DFT results

- Ti4Sn5O18 (30-32) surface (P321, no. 150): r2SCAN surface energy 1.32 J m-2
- beta-MnSe (110) surface: r²SCAN+rVV10 surface energy 0.64 J m-2
- W2MoB6 (310) surface (Cmcm, no. 63): r2SCAN surface energy 3.16 J m-2
- Mg3Sb2 (101) surface (I4_1/acd, no. 142): r2SCAN (remark: perhaps lowered by a distortion) surface energy 0.58 J m-2
- Ti3Co3BeB2 (20-21) surface (P-62m, no. 189), ISPIN = 1: PBEsol surface energy 3.05 J m-2
- Zn3BeSi2O8 (11-20) surface (R3, no. 146): r2SCAN surface energy 1.19 J m-2
- Na2InAlSn4 (130) surface (P2_1, no. 4): r²SCAN+rVV10 (remark: may be polar) surface energy 0.68 J m-2
- (BF3)(PF3) (P1, no. 1), (11-1) slab: r²SCAN+rVV10 surface energy 0.10 J m-2
- BiTa7O19 (10-12) surface (P-6c2, no. 188): r2SCAN surface energy 1.22 J m-2
- Li3TaTe4 (P-43m), (111) surface: r²SCAN+rVV10 (remark: may be polar) surface energy 0.39 J m-2
- Ca4Sb2S (001) surface (I-42d, no. 122): r²SCAN+rVV10 (remark: perhaps lowered by a distortion) surface energy 0.78 J m-2
- YAlTeO6 (10-10) surface (P-31c, no. 163): r2SCAN surface energy 1.42 J m-2
- LiMoOCl2F3 (P-1), (01-1) surface: r²SCAN+rVV10 surface energy 0.26 J m-2
- Ag2CuPSe4 (110) surface (Pmn2_1, no. 31): r2SCAN surface energy 0.21 J m-2
- LiLuZn2Te4 (R3m), (01-18) surface: r²SCAN+rVV10 (remark: may be polar) surface energy 0.56 J m-2
- ZrNb9 (121) surface (P4/m, no. 83): r2SCAN surface energy 2.11 J m-2
- ordered In0.25Ga0.75N (210) surface (Pmn2_1, no. 31): r2SCAN surface energy 1.69 J m-2
- D03-ordered Fe3Co (331) surface: r2SCAN surface energy 2.78 J m-2
- NaFeS2 (I-42d), (001) surface: r2SCAN (remark: perhaps lowered by a distortion) surface energy 0.73 J m-2
- FeCo2Ni (P4/mmm), (221) surface: r2SCAN surface energy 2.59 J m-2
- LiPtAl2 (111) surface (Fm-3m, no. 225), a different cut: r2SCAN surface energy 1.28 J m-2
- AgGaSi2P4 (110) surface (I-42m, no. 121): r²SCAN+rVV10 (remark: may be polar) surface energy 0.94 J m-2
- BiSbB3N3 (0001) surface (P3, no. 143): r²SCAN+rVV10 surface energy 0.14 J m-2
- Rb2Co2PtTe6 (0001) surface (P-31m, no. 162), ISPIN = 1: r2SCAN surface energy 0.24 J m-2